{"compound": "Li3MoO3Cl3", "space_group": "R3", "method": "WC", "remark": "doubtful", "hole eff. mass (directional harmonic avg.) [m₀]": 0.993}